DFT results

We ran r2SCAN on the (121) surface of Mn4AlB4 (Immm) and found that its surface formation energy is 2.2 J/m2. We ran r2SCAN+rVV10 on CaBr2 (Pa-3) and found that its magnetic moment is 0.0 μB per atom. When orthorhombic Tl$_{2}$ZrO$_{5}$ (Pnma) is calculated with HSE06, the theoretical band gap is 1.5 eV. When cubic NbFeOsAl (F$\bar{4}$3m) is calculated with r2SCAN, the magnetic moment is 0.0 μB per atom. We ran r2SCAN+U on triclinic Sr$_{10}$Fe$_{5}$WMo$_{4}$O$_{30}$ (P$\bar{1}$) and found that its maximum local magnetic moment is 3.93 μ_B and its μ_0M_s is 0.38 T. We ran r2SCAN on tetragonal NiGaSi (P4/nmm) and found that its magnetic moment is 0.0 μB per atom. We ran HSE06 on WO3 (I-42d) and found that its theoretical smallest valence-to-conduction band separation at the same k-point is 4.68 eV, its density ρ is 5.76 g cm⁻³ and its decomposition energy (negative if stable) is 21 meV/atom. Experiment gives WO3 (P21/c) a smallest direct gap of 3.5 eV (direct optical gap, photoelectrochemical) and a density of 7.16 g/cm³ (crystalline, approximate). We ran r2SCAN on triclinic Bi$_{3}$SnTa$_{3}$WO$_{16}$ (P$\bar{1}$) and found that its shear modulus is 47 GPa and its Young's modulus E is 122 GPa. We ran r2SCAN on the (11$\bar{2}$0) face of hexagonal Nb$_{2}$Co$_{3}$Ge (P6$_{3}$/mmc) and found that its surface formation energy is 2.4 J/m2. When interstitial He in Sc3Co2Al (Fd-3m) is calculated with r2SCAN, the E$_{bind}$ (single He interstitial) is -1.24 eV, the V(host + one He atom) − V(host) is 9.5 Å^3 and the Δμ$_{tot}$ of the cell upon incorporation of a single He atom is 1.18 μ_B. We ran HSE06 on hexagonal GaAlAs$_{2}$ (P6$_{3}$mc) and found that its theoretical smallest valence-to-conduction band separation at the same k-point is 1.61 eV, its density ρ is 4.46 g cm⁻³ and its decomposition energy (negative if stable) is 7 meV/atom. We ran r2SCAN on monoclinic Mg$_{2}$Zr$_{6}$N$_{9}$ (C2) and found that its theoretical band gap is 0.0 eV.